When an O atom (bonded to 2 In and 1 Ga at 1.84 to 2.13 Å) in In-Ga-Zn oxide (amorphous, 10:1:1 metal atomic ratio) (pristine, quenched model 1) is calculated with HSE06 on r²SCAN geometries (remark: such values missed their lab check; a learned potential made the glass), the ¹⁷O quadrupole coupling constant (C_Q) is 3.51 MHz.

When an O atom (bonded to 2 In and 1 Zn at 1.90 to 2.13 Å) in non-crystalline InGaZnO4 formed by cooling at 3 kelvin per picosecond (pristine, quenched model 1) is calculated with r²SCAN with semicore states (remark: such values missed their lab check; a learned potential made the glass), the ¹⁷O quadrupole coupling constant (C_Q) is 6.13 MHz.

We ran r2SCAN on an O atom (bonded to 1 Ga and 3 Zn; 3.21 Å from the defect) at interstitial H (charge -1; as H on metal; nearest metals In at 1.9 Å, Ga at 2.0 Å, Ga at 2.1 Å, Ga at 2.8 Å and Zn at 3.4 Å) in In-Ga-Zn oxide (amorphous, 4:2:3 metal atomic ratio) (remark: such values missed their lab check; a learned potential made the glass; usually not the lowest form at this charge) and found that its ¹⁷O quadrupole coupling constant (C_Q) is 2.32 MHz and its ηQ is 0.88.

When an O atom (bonded to 3 In and 1 Zn; 3.60 Å from the defect) at an O vacancy holding one H (charge -1; as H on metal; the missing O was bonded to 4 In; nearest metals In at 1.9 Å, In at 2.1 Å, In at 2.3 Å, In at 2.6 Å and Zn at 3.1 Å) in a-In-Zn-O (cation ratio In:Zn = 1:1) is calculated with HSE06 on r²SCAN geometries (remark: such values missed their lab check; a learned potential made the glass; it may ionize in a larger cell; metals trap two of the electrons, and in HSE06 such forms are almost never as stable as charge +1), the ¹⁷O quadrupole coupling constant (C_Q) is 2.59 MHz.